Computed values

Q: What does r²SCAN give for Zn4InGaO7 (zinc indium gallium oxide) [P63/mmc] (+2% [1-100] uniaxial strain)?
A: The strain energy per atom is 2.169 meV/atom and the tension-positive uniaxial stress is 2.998 GPa.

Task: estimate the MACE-MPA-0 (machine-learned potential) result for TlCdAsCl6 [P312].
Answer: C44 4.48 GPa, Poisson's ratio (Voigt–Reuss–Hill average) 0.339, longitudinal sound velocity v_l (polycrystalline) 2.554 km s⁻¹, transverse acoustic velocity v_T in polycrystalline form 1.261 km s⁻¹ and θ_D from elastic constants 132.7 K

Q: What does PET-OMat-S (machine-learned potential) give for the Nb-Mo-Zn compound Nb6MoZn [I4/mmm]?
A: The lowest zone-center optical phonon frequency (negative if imaginary) is 90.47 1/cm.

Q: What does EAM (force field) give for the Zr-Ni-Al compound ZrNi6Al [P4/mmm]?
A: The G_Hill is 46.42 GPa, the Young's modulus E in the Hill approximation is 123.9 GPa, the C11 is 159.0 GPa, the C12 is 111.5 GPa, the C13 is 105.9 GPa and the C33 is 159.4 GPa.

Q: What does HSE06 give for PtSBr2 [P21/m] (+2% biaxial strain in the (100) plane)?
A: The calculated E_g^dir is 2.154 eV.

Q: What does HSE06+D3 give for AuAsS2 [Pm] (remark: without LO-TO splitting)?
A: The highest-frequency Γ mode without LO–TO splitting is 448 1/cm.

Q: What does r²SCAN give for BaAg2As4 (barium silver arsenide) [Fddd]?
A: The G_Hill is 9.84 GPa, the Young's modulus E in the Hill approximation is 27.07 GPa, the Poisson's ratio (Voigt–Reuss–Hill average) is 0.375, the longitudinal sound velocity v_l (polycrystalline) is 2.842 km s⁻¹, the transverse acoustic velocity v_T in polycrystalline form is 1.271 km s⁻¹ and the θ_D from elastic constants is 145.2 K.

Q: What does GGA-PBEsol give for the Fe-Ni-Pd compound Fe2NiPd [Cmmm]?
A: The calculated energy band gap is 0.00 eV.